[r2SCAN meta-GGA] amorphous In-Zn-O with In:Zn = 1:5, O atom (bonded to 4 Zn; 2.54 Å from the defect) at an O vacancy holding two H (charge 0; as two H on metals; the missing O was bonded to 4 Zn; nearest metals Zn at 1.7 Å, Zn at 2.0 Å, Zn at 2.1 Å, Zn at 2.6 Å and In at 3.1 Å) (remark: such values missed their lab check; a learned potential made the glass; the sign means little, as η is near 1): quadrupole coupling C_Q of ¹⁷O = -0.96 MHz, field-gradient asymmetry η = 0.99